| Formula | Symmetry | System | Theory | Remark | Result |
|---|---|---|---|---|---|
| clean W(110) | - | reaction [C7H7N]H* + HfCl4 → [C7H7N]HfCl3* + HCl at a full inhibitor layer of p-toluidine (bound by toluidine → C7H8N* + ½ H2; 2.0 per nm²), supercell area of 1.48 nm² | r2SCAN+rVV10 | - | interatomic distance between the reacting hydrogen and chlorine atoms at the transition state 1.39 Å; interatomic distance between the reacting hafnium and nitrogen atoms at the transition state 2.03 Å; interatomic distance between the reacting nitrogen and hydrogen atoms at the transition state 1.64 Å; interatomic distance between the reacting hafnium and chlorine atoms at the transition state 3.33 Å |
| cubic BN | - | Si_i defect | DD-RSH-CAM | - | closest silicon–nitrogen distance, charge state +4 1.63 Å |
| wurtzite GaN | - | Cl_N defect | HSE06 | a further charge may be stable | highest stable defect charge state 2 e; lowest thermodynamically stable charge state 0.00 e |
| periclase (MgO) | - | P hopping between interstitial positions, path: the lowest for long-range travel, charge -1 | PBEsol | not checked against measurements | lowest eigenvalue of the saddle-point elastic dipole tensor relative to the orientation-averaged ground state (positive for lattice expansion) -4.2 eV; intermediate principal component of the activation elastic dipole, saddle point minus orientation-averaged ground state (positive if it expands the crystal) -3.0 eV; largest eigenvalue of ΔP_ij = P_ij(saddle) − ⟨P_ij(ground state)⟩ averaged over orientations (positive for lattice expansion) 15.4 eV |
| second saddle point along the reaction coordinate for Si–O cleavage by OH⁻ in water (SiO2 modeled as a SiF3-OSi(OH)F2 cluster) | - | 3 further explicit waters, etchant at 1 mol/L, associative path; at this point: 3 H transfers | ωB97M-V/SMD//B3LYP-D4 | - | Wiberg index of the scissile Si–O bond to the leaving group 0.67; intrinsic atomic orbital (IAO) charge on the Si center 2.02 e; IAO charge q(O) of the leaving atom -1.04 e |
| fragmentation of an adsorbed star-shaped C4 cluster into adsorbed CCC and a carbon adatom on ruthenium (10-15) | - | star-C4: three bare carbon atoms around a fourth | RPBE//rev-vdW-DF2 | - | E_TS − E_IS, with the adsorbed reactant as initial state 0.44 eV |
| zincblende InP | - | O_P–P_In, most favourable atomic arrangement for each defect charge | HSE06 | - | ΔE_form at ε_vol = -1.5% (hydrostatic), q = +1, E_F at VBM -176 meV; ΔE_form at ε_vol = +1.5% (hydrostatic), q = +1, E_F at VBM 165 meV; E_f(ε) − E_f(0) for charge state q = +1 with E_F at the VBM, biaxial strain ε = -2% in the (001) plane, most favorable orientation -164 meV; E_f(ε) − E_f(0) for charge state q = +1 with E_F at the VBM, biaxial strain ε = +2% in the (001) plane, most favorable orientation 315 meV; formation enthalpy change of the defect in charge state +1 with uniaxial loading along [110] to -1% strain, preferred orientation, Fermi energy at the valence-band edge -72 meV; formation enthalpy change of the defect in charge state +1 with uniaxial loading along [110] to +1% strain, preferred orientation, Fermi energy at the valence-band edge 12 meV |
| oxygen interstitial in low-density a-InGaZnO4 with a density of 5.53 g cm⁻³ | - | site whose q = 0 relaxed structure is a peroxide, In–O distances 2.29 and 2.29 Å to one O and 2.12, 2.22 and 2.31 Å to its partner | r2SCAN | a learned potential made the glass; not checked against measurements, and a related check on crystals missed; a single hole may be bound too weakly; one site in one model | E_CBM - E(0/-1) 0.94 eV; E_CBM - E(-1/-2) 1.06 eV; E(0/-1) - E_VBM 0.31 eV; E(-1/-2) - E_VBM 0.18 eV |
| SiTi | Pnma | freestanding [001]-oriented nanowire, 0.55 nm in diameter,, Ti4Si4 per period, 8 atoms in total | r2SCAN | magnetic here, unlike the bulk, perhaps spuriously | Fermi-level DOS per atom 0.701 states/(eV atom) |
| interstitial Na in OH-containing a-SiO2 at one OH group per six Si | - | charge: +1, configurational average over supercells | r2SCAN+rVV10 on r2SCAN geometries | not checked against measurements; the glass is a bond-switching model | diffusion barrier for 10 Å of travel starting at the global-minimum site 0.62 eV |
| gaseous ScS | - | name: scandium monosulfide | r2SCAN-D4//ωB97X-D3(BJ) | not checked against measurements | ionization energy without geometry relaxation 6.51 eV; adiabatic ionization potential 6.52 eV; vertical electron affinity 1.27 eV; adiabatic electron affinity E_ea 1.32 eV; first VDE of the corresponding monoanion 1.33 eV |
| ordered Ge0.25Si0.75 | P-4m2 | Fe_Si defect, ordered alloy, Wyckoff 2g, site coordination 2 Si + 2 Ge, d_avg = 2.38 Å | r2SCAN | this charge state isn't settled | closest iron–silicon distance, charge state -1 2.36 Å; Fe off-site displacement, q = -1 0.03 Å |
| the reaction Ti(N(CH3)2)4* → Ti(CH3NCH2)(N(CH3)2)3* + H* on Si-terminated C54-TiSi2(111) precovered with 17.6 Ti per nm² | - | 1.82 nm² cell | r2SCAN+rVV10//rev-vdW-DF2 | the same calculation in rev-vdW-DF2 missed its lab check on clean surfaces' barriers; the program warned about an electronic state; the barrier may be too high, as the path starts above the reactants' lowest state | E_TS − E_IS, with the adsorbed reactant as initial state 0.43 eV |
| Si substituting for Sc at the coincidence interface of Al3Sc(111) with Ti-terminated TiN(111) | - | one solute atom per 0.87 nm², matched at 1:4 surface cells, rotated by 0°, TiN strained by -3.4% and -3.4% | r2SCAN | this method missed its lab check; an idealized interface, with no sites tried inside the TiN; the conductor would break within itself first | Rice-Wang change in work of separation per solute atom, solute on the Al3Sc fracture surface (negative if embrittling) 0.91 eV; solute-induced change in the work of separation per unit area, with the solute left on the Al3Sc fracture surface 0.17 J/m2 |
| free pair of neutral potassium and lead atoms | - | best candidate found for the electronic ground state | scalar-relativistic r2SCAN | - | energy spacing of the two most stable electronic configurations identified at an interatomic distance of 0.9 Å 0.38 eV; energy spacing of the two most stable electronic configurations identified at an interatomic distance of 1.4 Å 1 eV; energy spacing of the two most stable electronic configurations identified at an interatomic distance of 1.5 Å 0.87 eV; energy spacing of the two most stable electronic configurations identified at an interatomic distance of 1.6 Å 0.77 eV; energy spacing of the two most stable electronic configurations identified at an interatomic distance of 1.8 Å 0.59 eV; energy spacing of the two most stable electronic configurations identified at an interatomic distance of 2 Å 0.28 eV |
| (101) surface of α-cristobalite SiO2 with Si-CH3 groups at a coverage of 4.9 nm⁻² | - | O atom (in O3; bonded to 2 O) of reacted O3 (turned into CH3O3 (with CH3 from the slab, on Si)), coverage = 0.61/nm2 | r2SCAN on r2SCAN+rVV10 geometries | other products may be lower; less sure, as electrons probably drifted into a level that the hole pulls down | final-state Bader charge of O, including the core-hole charge 0.01 e; gain in QTAIM electron population of the adsorbate due to the core hole (exaggerates the charge transfer) 0.39 |
| gas-phase dissociative electron attachment e⁻ + Zr(NMe2)4 → Zr(NMe2)3 + NMe2⁻ | - | - | PBE0-D3(BJ)//ωB97X-D3(BJ) | not checked against measurements | thermochemical threshold E_th(0 K) 3.24 eV |
| an isolated pair of neutral Cu and As atoms | - | lowest electronic state found, classical scattering by the repulsive part of the potential, As striking Cu at rest, by laboratory energy | scalar-relativistic r2SCAN | not checked against measurements | cross-section for nuclear stopping at an energy of 218 eV 388 eV Å²; cross-section for nuclear stopping at an energy of 654 eV 750 eV Å²; cross-section for nuclear stopping at an energy of 2179 eV 1370 eV Å²; cross-section for nuclear stopping at an energy of 6537 eV 2100 eV Å² |
| Au substituting for Si at the Σ13 (510)[001] symmetric tilt grain boundary in diamond-cubic Si | - | charge 0, one solute atom per 1.51 nm² | r2SCAN | not checked against measurements | E_seg at the most favorable segregation site, relative to a substitutional site in bulk Si (negative if bound) -0.81 eV |
| gas-phase dissociation BMe3(NH3) → BMe2(NH3) + CH3 | - | - | ωB97M-V//ωB97X-D3(BJ) | not checked against measurements | 0 K bond dissociation energy 4.21 eV |
| gaseous MoCpH⁺ | - | quartet, cation of: (cyclopentadienyl)hydridomolybdenum | ωB97X-D3(BJ) | - | zero point energy (ZPE) 2.472 eV |
| clean monoclinic HfO2(-111) | - | ordered monolayer of the thiol C11H24S (R-SH → RS* + H*, R = undecyl, H* on a surface anion), 4.58 molecules per square nanometre, with 2 in the computational cell | BEEF-vdW on rev-vdW-DF2 geometries | not checked against measurements; protons moved, so the layer isn't quite the equation's product | reaction energy per molecule relative to the uncoated surface and gas-phase molecules (negative = favorable) -1.23 eV |
| interstitial O in amorphous In-Ga-Zn oxide (In:Ga:Zn = 1:2:1) | - | at a site where it rests at charge 0 as a peroxide ion, with O bonded to Ga at 1.93 Å, Zn at 2.11 Å, and O bonded to Ga at 1.93 Å, In at 2.23 Å, Fermi level at the conduction band minimum, against ½O2 | r2SCAN | a learned potential made the glass; not checked against measurements, and a related check on crystals missed; a single hole may be bound too weakly; one site in one model | E_form, charge state -1 0.06 eV |
| bare Mo(110) | - | reaction [C4H9S]* + MoO2(acac)2 → acac* + [C4H9S]MoO2(acac) (MoO2(acac)2 = bis(acetylacetonato)dioxomolybdenum) at a full inhibitor layer of butanethiol (bound by BuSH → C4H9S* + ½ H2; 5.9 per nm²), 1.54 nm² cell | r2SCAN+rVV10 | not checked against measurements; a structure isn't fully relaxed; from a constrained structure, not a true saddle; its electronic state is in doubt | ΔE‡ relative to the separated reactants 5.75 eV; activation energy E_a referenced to the adsorbed state 6.57 eV |
| beta-N4Si3 | - | As_N defect, direction-averaged, off-center As_N⁰ on 6h, n_def = 1×10^20 cm^-3 | HSE06 (partly with r2SCAN force constants) + T-matrix and Boltzmann transport | the same calculation in r2SCAN missed its lab check; may not be converged in the phonon mesh; this method makes the pure crystal's conductivity far too high; a defect's relative effect may be much too large | lattice thermal conductivity suppression (1 − κ_L/κ_L,0) at 300 K 64 % |
| the gas-phase dissociation RuFCl → RuF + Cl | - | - | CCSD(T)//ωB97X-D3(BJ) | not checked against measurements | 0 K bond dissociation energy 4.37 eV |
| B3 AlAs | - | Ti_Al defect, net charge +1 per defect, number density 1 x 10^20/cm^3, scattering by free charge carriers excluded | r2SCAN + T-matrix and Boltzmann transport | this method missed its lab check on dopants that give free carriers; the defect's scattering is probably a little low | lattice thermal conductivity suppression (1 − κ_L/κ_L,0) at 300 K 55 %; increase in thermal resistivity at 300 K 12 m K/kW |
| amorphous In-Ga-Zn oxide (In:Ga:Zn = 2:2:1) | - | O atom (bonded to 3 In and 1 Zn; 3.46 Å from the defect) at interstitial H (charge -1; as a hydroxyl; nearest metals Zn at 2.6 Å, In at 2.7 Å, In at 2.8 Å, In at 3.0 Å and Ga at 3.2 Å) | r2SCAN | not checked against measurements; a learned potential made the glass; metals trap two of the electrons, and in HSE06 such forms are almost never as stable as charge +1; includes a lasting rearrangement of the glass; without the cell's charged background, about 0.2 eV higher per unit of positive charge; with the core hole its sign may differ | initial-state O 1s binding energy relative to the average for oxygen in the defect-free film -0.13 eV; initial-state O 1s core-level shift (CLS) from the same atom's binding energy in the pristine structure -0.29 eV |
| NiAl | Pm-3m | (3 -1 1) surface, unreconstructed, vicinal to Al-ended (100), lowest-energy edge termination in PBEsol at midway chemical potentials, whose least coordinated atom is Al with 7 neighbours, with 1 fewer Al atom per period than the crystal and its terraces would have | RPBE on rescaled PBEsol geometries | not checked against measurements | specific surface energy (chemical potentials midway between the pure elements' limits) 1.82 J/m2 |
| bond-breaking step that turns adsorbed AlClI2 into adsorbed AlI2 plus chlorine adatom on Al/Co-terminated CoAl(110) | - | - | harmonic transition-state theory on rev-vdW-DF2 | this method missed its lab check on barriers; a bond is so stretched that an adsorbate may be little more than its pieces | log10 of the reverse rate constant in s⁻¹ at 300 °C, per site at unit coverages 5.8 |
| gaseous CHF3 | - | name: trifluoromethane | ωB97M-V//ωB97X-D3(BJ) | - | contribution of fluorine 2p atomic orbitals to the molecular orbital that loses an electron on vertical ionization 69 %; contribution of hydrogen 1s atomic orbitals to the molecular orbital that loses an electron on vertical ionization 20 %; contribution of carbon 2p atomic orbitals to the molecular orbital that loses an electron on vertical ionization 6 %; RMS radius of the orbital vacated by vertical ionization 1.4 Å |
| isolated slab with 7 metal-atom layers built from bulk non-polar Pbcn Hf0.5Zr0.5O2 in the (011) orientation | - | bare slab with cations ordered in alternating Hf and Zr planes, Miller indices for a 4.9 × 5.7 × 5.2 Å cell | r2SCAN+rVV10 | not checked against measurements | average bond length in cation layer 7 from the surface with the higher vacuum level 2.023 Å |